DFT results

Q: What does LAK on r2SCAN geometries give for an O atom (bonded to 1 In, 1 Ga and 1 Zn; 3.59 Å from the defect) at an O vacancy (charge +2; the missing O was bonded to 1 In, 1 Ga and 1 Zn; nearest metals Ga at 1.8 Å, Zn at 1.8 Å, In at 2.2 Å, Zn at 2.8 Å and Zn at 3.3 Å) in low-density a-InGaZnO4 model with ρ = 5.53 g·cm⁻³ (remark: such values missed their lab check; a learned potential made the glass)?
A: The quadrupole coupling C_Q of ¹⁷O is -4.85 MHz.

Task: estimate the HSE06 on r2SCAN geometries result for an O atom (bonded to 4 In at 2.12 to 2.47 Å) in a-In2O3 (undefected host, quenched structure no. 2) (remark: such values missed their lab check; a learned potential made the glass).
Answer: quadrupole coupling C_Q of ¹⁷O 3.16 MHz